Computed values

Formula, Symmetry, System, Method, Computed minimum direct energy gap [eV], lab value
tetragonal AlB2N2P, I-4m2, "+3% uniaxial strain along [001], other dimensions held", HSE, 2.295, -
rhombohedral Tl3SbSe3, R3m, -, HSE, 1.371, -
trigonal ZnHgSe2, P3m1, -, HSE, 0.646, -
rutile GeO2, P42/mnm, -1.5% biaxial strain in the (110) plane, HSE, 4.155, "unstrained GeO2 (rutile, P42/mnm): optical gap = 5.35 eV (direct-allowed transition)"